First-principles data

corundum (Al₂O₃), arsenic-for-aluminum substitution, charge state +2, free-carrier scattering neglected, defect concentration 1 × 10²⁰ cm⁻³, directionally averaged | HSE06 (partly with r2SCAN force constants) + T-matrix and Boltzmann transport (remark: the same calculation in r2SCAN missed its lab check on dopants that give free carriers) | lattice thermal conductivity at 300 K (with only the defect's mass change): 32.1 W/(m K)
beta-Si3N4 (P63/m), interstitial H, charge -1, no free-carrier scattering, 1e20 defects/cm³ | HSE06 (partly with r2SCAN force constants) + T-matrix and Boltzmann transport (remark: the same calculation in r2SCAN missed its lab check on dopants that give free carriers; the defect's scattering is probably a little low; this method makes the pure crystal's conductivity far too high) | lattice thermal conductivity at 300 K (perpendicular to c): 105 W/(m K) | lattice thermal conductivity at 300 K (along c): 211 W/(m K)
4H-SiC, tantalum-for-carbon substitution, polytype 4H, site C(k), defect charge +1, Ta off-site after relaxation, scattering by free carriers excluded, direction-averaged | r2SCAN + T-matrix and Boltzmann transport (remark: this method missed its lab check on dopants that give free carriers; the defect's scattering is probably a little low; rough, as it's largely extrapolated to long waves) | lattice thermal conductivity at 300 K (1e21 defects/cm³): 30.0 W/(m K)
rhombohedral ZnInGaO₄ (R3m, #160), V_O, ordered structure, O site coordinated by 1 Zn and 3 In, neutral charge state, directionally averaged | r2SCAN + T-matrix and Boltzmann transport (remark: this method missed its lab check; the real, disordered material conducts heat much less well; a lower structure may have been missed; this charge state may not be the stable one) | lattice thermal conductivity at 300 K (1e17 defects/cm³): 24.7 W/(m K) | lattice thermal conductivity at 300 K (1e18 defects/cm³): 24.5 W/(m K) | lattice thermal conductivity at 300 K (1e19 defects/cm³): 22.9 W/(m K) | lattice thermal conductivity at 300 K (1e20 defects/cm³): 17.3 W/(m K) | lattice thermal conductivity at 300 K (1e21 defects/cm³): 9.22 W/(m K)